Relaxed structures from a DFT study of interstitial O near the interface of SiO2 on 4H-SiC(1-100)

They can include metastable forms and reference structures, such as a clean host or a free molecule. Learned potentials proposed many of the starting structures, and made any amorphous part.

A periodic cell (C160H8O139Si224), relaxed in HSE06:
531
Lattice="12.3112 10.0772 0 -12.3112 10.0772 0 -0.1149 0.7693 25.09" pbc="T T T"
Si -4.696 5.13 0.201
Si 4.549 5.255 0.159
C -4.547 7.026 0.223
C 7.779 6.999 0.203
C -7.709 7.175 0.171
C 4.622 7.169 0.156
H -9.28 10.01 0.189
H 3.047 10.011 0.181
Si 4.506 15.34 0.186
Si 1.489 5.272 0.331
C 1.503 7.161 0.25
Si 1.43 15.354 0.326
C 1.471 17.24 0.258
Si -1.555 5.103 0.375
C -1.56 6.99 0.379
C -1.609 17.032 0.461
Si -1.779 15.182 0.628
Si -3.113 12.808 0.957
C -6.162 14.631 0.99
Si 3.039 2.766 1.122
C -3.16 4.508 1.146
Si -9.261 7.744 1.144
Si 3.071 7.743 1.133
Si 6.182 7.736 1.055
Si -6.14 7.754 1.066
Si -6.185 12.749 1.106
Si -0.038 12.698 1.143
Si 3.016 12.847 1.129
C 6.06 14.631 1.062
Si -0.012 2.623 1.179
Si -3.123 2.665 1.246
C 0.001 4.508 1.197
C 3.058 4.659 1.188
Si -3.091 7.689 1.23
Si -0.025 7.737 1.189
Si 9.188 7.715 1.25
C -9.267 9.612 1.212
C -6.134 9.642 1.173
C -3.115 9.559 1.204
C -0.072 9.617 1.206
C 3.049 9.612 1.204
C 6.173 9.627 1.173
C 9.179 9.615 1.228
Si 6.09 12.748 1.152
C -0.084 14.595 1.163
C 3.003 14.742 1.195
Si -0.048 17.807 1.211
C -0.08 19.686 1.228
O -2.899 14.768 1.831
C 1.54 2.067 2.038
Si -7.708 10.267 2.023
Si 1.501 10.255 2.043
Si 4.595 10.26 2.031
C -7.737 12.167 1.986
C -4.619 12.219 2.006
C -1.607 12.186 2.02
C 1.516 12.152 2.024
C 4.544 12.162 2.012
C -1.565 2.057 2.094
Si 10.721 10.241 2.127
Si -10.807 10.252 2.061
Si -4.619 10.28 2.07
Si -1.599 10.264 2.078
Si 7.656 10.251 2.116
C 7.629 12.145 2.082
Si 6.168 5.214 2.849
Si -6.199 5.204 2.881
Si -3.125 5.184 2.932
Si 3.07 5.239 2.947
C -6.156 7.104 2.862
C -0.016 7.086 2.949
C 3.07 7.126 2.922
C 6.174 7.112 2.861
C 3.056 17.205 2.932
Si -0.016 5.186 2.96
C -3.094 7.072 2.975
Si -0.03 15.276 2.991
Si 3.044 15.318 2.957
C -0.023 17.175 2.978
C -3.086 17.234 3.051
Si -3.069 15.395 3.293
Si -1.56 2.691 3.849
Si 1.53 2.699 3.818
C -4.667 4.58 3.81
C -1.572 4.575 3.826
C 1.532 4.588 3.844
C 4.625 4.596 3.786
Si -7.7 7.746 3.788
Si -4.639 7.734 3.81
Si -1.554 7.726 3.837
Si 1.524 7.737 3.824
Si 4.618 7.741 3.786
C -10.801 9.628 3.84
C -7.705 9.635 3.807
C -4.63 9.632 3.834
C -1.57 9.623 3.843
C 1.507 9.625 3.823
C 4.602 9.63 3.813
Si -7.715 12.782 3.78
Si -4.622 12.795 3.799
Si -1.576 12.788 3.82
Si 1.51 12.772 3.812
Si 4.569 12.778 3.801
Si 7.651 12.772 3.839
C 4.586 14.669 3.809
Si 1.523 17.818 3.844
Si 7.659 7.759 3.857
C 7.664 9.634 3.877
C 10.751 9.633 3.891
C -4.66 14.685 3.88
C 1.517 14.664 3.852
Si -1.537 17.836 3.897
C -1.512 14.677 3.982
Si -0.013 0.19 4.742
C -0.013 2.081 4.718
Si -9.248 10.258 4.702
Si -6.172 10.265 4.698
Si -3.099 10.262 4.726
Si -0.027 10.257 4.715
Si 3.051 10.252 4.699
Si 6.119 10.266 4.724
C 3.043 12.15 4.698
C -9.245 12.155 4.693
C -6.171 12.16 4.667
C -3.101 12.16 4.713
C -0.032 12.154 4.699
C 6.109 12.155 4.698
C 9.204 12.154 4.727
Si 9.207 10.262 4.756
Si -4.648 5.225 5.587
Si -1.567 5.222 5.598
Si 1.517 5.222 5.615
Si 4.604 5.222 5.575
C -7.707 7.12 5.575
C -4.638 7.119 5.588
C -1.556 7.114 5.61
C 1.52 7.116 5.608
C 4.609 7.118 5.575
C 7.67 7.121 5.626
Si 1.516 15.299 5.635
Si 4.594 15.301 5.585
C 1.519 17.193 5.625
Si -4.665 15.306 5.651
Si -1.522 15.306 5.708
C -1.548 17.198 5.661
Si -6.175 12.776 6.447
Si -0.025 2.708 6.487
C -3.101 4.596 6.482
C -0.034 4.596 6.497
C 3.065 4.594 6.488
Si -9.243 7.74 6.489
Si -6.171 7.746 6.47
Si -3.097 7.744 6.485
Si -0.023 7.74 6.5
Si 3.066 7.737 6.481
Si 6.133 7.747 6.492
C -9.255 9.629 6.482
C -6.171 9.634 6.473
C -3.092 9.633 6.496
C -0.026 9.629 6.492
C 3.052 9.626 6.479
C 6.132 9.633 6.492
C 9.218 9.634 6.521
Si -9.255 12.781 6.464
Si -3.094 12.785 6.491
Si -0.029 12.778 6.484
Si 3.045 12.778 6.47
Si 6.126 12.782 6.462
Si 9.213 12.784 6.496
C -6.198 14.663 6.492
C -3.098 14.677 6.521
C 3.063 14.669 6.5
C 6.126 14.669 6.466
Si -3.097 17.825 6.521
Si -0.014 17.825 6.533
C -0.018 19.711 6.514
C -0.003 14.667 6.561
C -7.711 12.152 7.319
C -4.64 12.158 7.349
C 4.59 12.154 7.326
C -1.554 2.09 7.396
C 1.51 2.081 7.355
Si -10.791 10.265 7.381
Si -7.712 10.259 7.35
Si -4.632 10.264 7.364
Si -1.555 10.266 7.389
Si 1.511 10.258 7.37
Si 4.59 10.259 7.357
Si 7.673 10.266 7.379
Si 10.759 10.269 7.405
C -1.556 12.165 7.395
C 1.502 12.151 7.355
C 7.666 12.158 7.354
C -6.161 7.118 8.24
Si 6.128 15.303 8.232
Si -3.098 5.23 8.259
Si -0.044 5.227 8.279
Si 3.06 5.221 8.278
C -3.095 7.123 8.262
C -0.033 7.119 8.285
C 3.067 7.116 8.269
C 6.145 7.116 8.257
Si -6.192 15.301 8.252
Si -3.099 15.307 8.293
Si -0.028 15.302 8.322
Si 3.062 15.299 8.288
C -3.096 17.2 8.291
C -0.026 17.196 8.312
C 3.069 17.194 8.275
Si 1.495 2.698 9.122
C -4.65 4.597 9.092
C 1.495 4.588 9.144
Si -7.682 7.733 9.14
Si 1.517 7.742 9.149
Si 4.623 7.732 9.147
Si -4.63 7.75 9.144
C -7.707 9.616 9.117
C -4.624 9.636 9.136
C 1.505 9.629 9.149
C 4.599 9.616 9.121
C 7.684 9.635 9.149
Si -7.711 12.781 9.073
Si -4.643 12.786 9.118
Si 1.493 12.773 9.125
Si 4.597 12.783 9.076
Si 7.667 12.787 9.119
C -4.655 14.673 9.11
Si -1.553 2.715 9.183
C -1.579 4.607 9.207
C 4.607 4.593 9.174
Si -1.577 7.75 9.177
Si 7.676 7.75 9.163
C -10.8 9.631 9.159
C -1.552 9.639 9.166
C 10.764 9.639 9.182
Si -1.554 12.791 9.185
C -1.576 14.684 9.231
C 1.508 14.663 9.17
C 4.617 14.672 9.167
Si -1.573 17.827 9.2
Si 1.525 17.822 9.165
C -9.251 12.124 9.905
C 3.058 12.123 9.907
Si -9.241 10.228 10.006
Si 3.064 10.227 10.001
Si -6.176 10.266 9.985
Si -3.09 10.277 10.037
Si 6.131 10.266 9.991
Si 9.221 10.277 10.046
C -6.197 12.148 9.952
C 6.113 12.148 9.953
C -3.112 12.16 10.016
C 9.201 12.16 10.015
C -0.007 2.099 10.102
Si -0.021 10.27 10.074
C -0.009 12.174 10.102
Si -0.014 20.349 10.086
Si -4.658 5.237 10.837
Si 1.484 5.236 10.911
C -7.639 7.115 10.925
C -4.626 7.136 10.927
C 1.52 7.126 10.926
C 4.667 7.114 10.932
C 7.682 7.136 10.944
Si -4.662 15.314 10.852
Si 1.495 15.312 10.928
C 1.527 17.204 10.94
Si 4.648 5.22 10.981
Si -1.592 5.259 11.012
C -1.599 7.152 10.983
Si -1.59 15.336 11.033
Si 4.655 15.299 10.977
C -1.596 17.23 11.004
Si -9.271 12.778 11.601
Si 3.042 12.778 11.602
C 3.033 4.588 11.737
Si -6.24 12.755 11.704
Si 6.072 12.756 11.703
C 3.045 14.666 11.744
C -3.189 4.568 11.777
Si 3.11 7.697 11.769
Si -6.13 7.808 11.82
Si -0.03 7.762 11.8
Si 6.176 7.809 11.833
C -9.228 9.57 11.789
C 3.078 9.57 11.78
C -6.167 9.681 11.75
C -3.087 9.699 11.826
C 6.14 9.682 11.756
C 9.225 9.7 11.834
Si -3.099 12.766 11.788
Si 9.214 12.767 11.784
C -3.191 14.646 11.792
C 6.213 14.628 11.847
Si -0.024 17.839 11.815
Si 3.12 17.775 11.774
Si -0.008 2.754 11.915
C -0.044 4.65 11.918
Si -3.134 7.823 11.862
C -0.02 9.626 11.867
Si -0.008 12.83 11.917
C -6.105 14.627 11.854
C -0.037 14.726 11.93
Si -3.135 17.901 11.877
C -0.011 19.704 11.883
C 1.619 2.054 12.643
Si -7.712 10.283 12.642
Si 4.592 10.283 12.64
C 1.62 12.13 12.641
C -7.793 12.173 12.582
C -4.705 12.202 12.629
C 4.519 12.171 12.581
C 7.608 12.203 12.625
C -1.571 2.091 12.703
Si -10.733 10.226 12.684
Si 1.569 10.225 12.662
Si -4.658 10.335 12.658
Si 7.651 10.339 12.661
C -1.571 12.166 12.704
Si -1.547 10.295 12.779
Si 10.768 10.297 12.783
O -3.613 4.944 13.13
O -3.622 15.021 13.143
O 3.276 6.925 13.221
O 3.296 17.002 13.225
O -0.081 7.1 13.299
O -0.068 17.176 13.313
Si 2.981 5.336 13.439
O -5.922 7.505 13.447
Si 2.998 15.414 13.445
O 6.385 7.516 13.462
O -3.338 7.57 13.492
Si -5.164 14.523 13.516
Si 7.158 14.525 13.509
O -3.341 17.653 13.506
Si 0.076 5.506 13.606
Si 0.091 15.581 13.614
H -1.64 2.482 13.727
H -1.637 12.553 13.729
O 2.124 2.53 13.924
O 2.126 12.597 13.924
O -4.998 12.911 13.868
O 7.319 12.914 13.863
H -7.668 9.833 14.047
H 4.624 9.83 14.046
Si -8.549 12.86 14.114
Si 3.764 12.857 14.114
O 1.557 5.251 14.181
O -10.567 9.729 14.216
O -4.698 9.729 14.172
O 1.711 9.699 14.181
O 7.611 9.74 14.177
O 1.573 15.329 14.187
O 3.993 4.407 14.314
Si -4.652 8.102 14.318
Si 7.657 8.115 14.33
O 4.004 14.48 14.319
O -1.493 9.839 14.354
O 10.829 9.836 14.355
O -5.677 5.116 14.847
O -0.925 5.084 14.799
O -5.698 15.197 14.846
O -0.913 15.152 14.8
O -8.118 12.173 15.484
O 4.195 12.175 15.485
Si 1.749 9.016 15.635
O 2.781 7.762 15.738
O 2.805 17.833 15.74
Si 1.776 19.091 15.661
O -4.66 7.826 15.91
O 7.661 7.851 15.924
Si -1.136 9.428 15.883
Si -1.11 19.503 15.881
O 0.228 8.546 15.953
O 0.251 18.618 15.952
Si -0.975 4.692 16.367
Si -0.982 14.763 16.366
Si 6.109 15.246 16.37
Si -6.224 15.259 16.369
O -1.301 3.111 16.472
O -7.224 6.424 16.453
O 5.058 6.434 16.457
O -1.313 13.183 16.47
O -2.365 8.69 16.593
O -2.335 18.767 16.599
O 2.278 10.152 16.67
Si -8.314 7.538 16.829
Si 3.966 7.548 16.834
O -10.015 10.107 16.751
O -0.82 10.708 16.795
O 11.527 10.714 16.777
Si -8.116 12.925 16.917
Si 4.186 12.934 16.915
O -6.838 13.885 16.959
O 5.47 13.884 16.961
O 2.946 3.853 17.106
O 0.451 4.938 17.129
O -2.179 5.47 17.088
O -7.676 9.034 17.093
O 4.592 9.048 17.109
O 2.934 13.937 17.105
O 0.436 15.007 17.146
O -2.195 15.548 17.062
O -4.878 5.261 17.24
Si -3.815 8.361 17.223
Si 8.525 8.372 17.231
O -4.902 15.382 17.235
Si -0.622 2.041 17.476
Si -0.639 12.117 17.481
O 0.919 2.441 17.737
Si -8.709 10.155 17.72
Si 3.544 10.184 17.685
O 0.909 12.503 17.724
Si 1.525 3.939 17.845
Si 1.513 14.001 17.848
O -8.121 11.654 17.926
O 4.163 11.664 17.924
Si -3.513 5.545 18
O -4.549 9.639 17.95
O 7.823 9.666 17.961
Si -3.523 15.629 17.98
O 3.223 7.125 18.213
O 3.263 17.192 18.214
O -3.649 7.151 18.322
O -3.626 17.234 18.321
O -1.298 2.106 18.933
O -1.306 12.212 18.941
O 3.036 9.643 19.124
O -3.441 14.444 19.1
O -3.423 4.394 19.152
O -9.107 9.6 19.19
O 1.794 4.361 19.377
O 1.779 14.397 19.388
Si 3.233 8.082 19.522
Si -4.337 10.21 19.487
Si 8.006 10.243 19.499
Si -8.975 8.021 19.556
O -2.773 9.8 19.656
O 9.543 9.779 19.74
O -4.475 11.872 19.74
O 7.887 11.9 19.748
O 4.699 7.943 20.149
O -7.509 7.76 20.165
Si -3.822 13.344 20.26
Si 8.549 13.348 20.303
O -0.601 18.265 20.336
O 2.003 7.642 20.432
O -0.668 8.183 20.386
O 6.94 9.416 20.443
Si -1.05 2.166 20.532
O -5.341 9.323 20.457
Si -1.1 12.262 20.545
O 2.082 17.698 20.463
Si -1.697 9.389 20.782
Si -1.628 19.451 20.802
Si 1.181 4.355 20.871
Si 1.167 14.419 20.882
O 0.177 3.098 20.994
O 6.852 6.751 20.952
Si 6.041 8.157 20.995
O 0.126 13.19 21.028
O -2.422 2.81 21.089
O 0.36 5.748 21.063
Si 0.563 7.357 21.08
Si -6.218 8.071 21.079
O 11.52 10.739 21.078
O -0.862 10.751 21.088
O -2.488 12.906 21.076
O 0.381 15.834 21.057
Si 0.612 17.439 21.064
O -5.386 6.687 21.265
O -4.662 14.295 21.316
O 7.748 14.256 21.419
O 2.402 4.147 21.947
O -2.681 8.936 21.972
O 2.391 14.213 21.958
Si -4.715 15.8 21.961
O 9.813 8.91 22.07
Si -4.533 5.631 22.169
O -3.078 6.374 22.348
O -3.248 16.496 22.25
O 5.53 8.335 22.517
O -6.831 8.354 22.541
O 0.624 7.891 22.589
O 0.609 17.987 22.572
Si -2.936 7.825 23.082
O -9.39 8.938 23.14
O 2.959 8.923 23.118
Si -2.922 17.85 23.097
O -5.442 15.784 23.417
Si 2.714 4.494 23.497
Si 2.709 14.576 23.503
Si -7.853 8.915 23.634
Si 4.499 8.899 23.61
O -5.007 5.441 23.722
Si 1.43 8.768 23.656
O -11.553 10.282 23.72
O 0.81 10.285 23.709
O 4.975 10.467 23.75
Si 1.394 18.85 23.666
O 4.053 5.41 23.752
O -7.387 10.482 23.773
H -3.022 14.647 23.765
O 4.055 15.492 23.765
O 1.429 5.395 23.926
O -4.293 8.164 23.942
O -1.793 10.749 23.902
O -4.7 10.767 23.85
O 7.645 10.958 23.887
O 1.417 15.475 23.924
O 8.104 8.289 23.983
O 10.486 10.853 23.955
H -1.622 5.439 24.059
O -1.659 8.027 24.056
O -1.639 17.73 24.101
Si -0.336 1.005 24.606
O 2.847 3.247 24.567
Si -3.252 11.023 24.58
Si -6.135 11.14 24.555
Si -0.329 11.058 24.57
Si 6.171 11.173 24.574
Si 9.062 11.231 24.645
O 2.842 13.331 24.574
O -6.298 12.758 24.724
O -0.112 2.622 24.793
O -3.261 12.596 24.753
O -0.134 12.685 24.756
O 5.953 12.78 24.765
O 9.099 12.853 24.845
C -3.167 15.04 24.762
Si -4.836 15.956 24.946
